Computed values

Calculations on monoclinic Ir4In3Pb3 (space group P2/m, No. 10) with r²SCAN yield an elastic Debye temperature of 190.8 K.

Calculations on cubic ZrCu4Ga (space group F-43m, No. 216) with PBEsol yield a density of states within about 0.2 eV of the Fermi level of 0.646 states/eV per atom, a shear modulus (Hill average) of 22.65 GPa, a Young's modulus (Hill average) of 64.66 GPa, an elastic constant C11 of 152.5 GPa, an elastic constant C12 of 146.7 GPa and an elastic constant C44 of 62.21 GPa.

With PBEsol, we obtain for tetragonal Mo4Pt5Pd (space group P4/mmm, No. 123) a density of states within about 0.2 eV of the Fermi level of 0.866 states/eV per atom, a shear modulus (Hill average) of 140.8 GPa, a Young's modulus (Hill average) of 362.8 GPa, an elastic constant C11 of 544.5 GPa, an elastic constant C12 of 100.6 GPa and an elastic constant C13 of 209.0 GPa.

With r²SCAN, we obtain for cubic Mn3Ge (space group Pm-3m, No. 221) (-1.5% uniaxial strain parallel to [001]) a magnetic moment of 2.29 μB/atom. In the lab, unstrained Mn3Ge (D0_22, I4/mmm) shows a saturation moment per atom of 0.23 μB (298 K, composition Mn3.4Ge).